Calculated properties

We ran r²SCAN on a (10-11)-oriented surface of Cr2Pd2C [#166] (t_film = 9.6 Å) (remark: doubtful) and found that its electronic density of states near the Fermi level (within about 0.2 eV) is 0.712 states/eV per atom, its spin polarization around the Fermi energy is 30.96 % and its largest local spin magnetic moment μ_spin is 2.747 Bohr magnetons. When a (100)-oriented film of Fe5Rh (thickness of about 13 Å, with substitution of the outermost Fe by Os) is calculated with r²SCAN, the electronic density of states near the Fermi level (within about 0.2 eV) is 0.750 states/eV per atom, the spin polarization around the Fermi energy is -25.13 % and the largest local spin magnetic moment μ_spin is 2.882 Bohr magnetons.